First-principles data

LDA predicts that CdIn4P4S (R3m) has a hole effective mass (harmonic mean over directions) of 0.137 m_0.
r2SCAN gives the sodium lithium gold carbide NaLi2Au3C6 (R32) a hole effective mass (harmonic mean over directions) of 0.925 m_0, a maximum zone-centre vibrational frequency of the computational cell of 2030 cm-1 and a mixing enthalpy with respect to P-6m2 LiAuC2 and P-6m2 NaAuC2 of 1.734 meV atom⁻¹.